| Crystal | Case | Theory | Remark | Result |
|---|---|---|---|---|
| gaseous MeSO3H | name: methanesulfonic acid | CCSD(T)//ωB97X-D3(BJ) | not checked against measurements | AEA (anion consists of loosely bound fragments) 0.10 eV; E(neutral) − E(anion) at the optimised anion geometry (weakly bound fragments) 4.06 eV |
| gaseous TiHCl | name: chlorohydridotitanium | B2GP-PLYP-D3(BJ)//ωB97X-D3(BJ) | not checked against measurements; a ground state's spin is unsure | adiabatic electron affinity E_ea 0.83 eV; VDE (anion) 0.97 eV |
| gaseous NHEt | name: ethylaminyl radical | ωB97M-V//ωB97X-D3(BJ) | - | adiabatic electron affinity E_ea 0.52 eV |
| gaseous ZnMe(NHtBu) | name: (tert-butylamido)(methyl)zinc | r2SCAN-D4//ωB97X-D3(BJ) | not checked against measurements; the ion is at best metastable | adiabatic electron affinity E_ea -0.25 eV; VDE (anion) 0.44 eV |
| gaseous B(CH2SiMe3)Cl | name: chloro(trimethylsilylmethyl)boron | ωB97M-V//ωB97X-D3(BJ) | not checked against measurements | adiabatic electron affinity E_ea 0.74 eV |
| gaseous Mo(CO)2(NO) | name: dicarbonyl(nitrosyl)molybdenum | ωB97M-V//ωB97X-D3(BJ) | not checked against measurements; unsure, as CCSD(T) disagrees; the double hybrid and the other functionals disagree | adiabatic electron affinity E_ea 1.57 eV; VDE (anion) 1.99 eV |
| gaseous IrOCl3 | name: trichlorooxoiridium | ωB97M-V//ωB97X-D3(BJ) | not checked against measurements; a ground state's spin is unsure | adiabatic electron affinity E_ea 3.87 eV |
| gaseous InH2(NCMe) | name: (acetonitrile)dihydridoindium | ωB97M-V//ωB97X-D3(BJ) | not checked against measurements | AEA (anion consists of loosely bound fragments) 1.44 eV |